Formula, Symmetry, Functional, Remark, Computed bandgap energy [eV]
tetragonal Ca₆AgAuGa₄, "I4/mmm, no. 139", DFT-r2SCAN, -, 0.0
tetragonal Pb₆CdSe₇, "I4/mmm, no. 139", DFT-r2SCAN, -, 0.8
cubic MnIn, "Pm3̄m, no. 221", DFT-PBEsol, not the ground state, 0.0
triclinic Mg₅ZnS₂Se₂Te₂, "P1, no. 1", rMS-RPBEl, -, 2.3